DFT results

Calculations on a neutral arsenic-on-cadmium antisite defect (AsCd) in As2 Cd1 Sr1 Zn1 in P3m1, no. 156 (vs. pure elements, 45 atoms/cell) with DFT-PBEsol (remark: doubtful) yield a defect formation energy of 1.61 eV.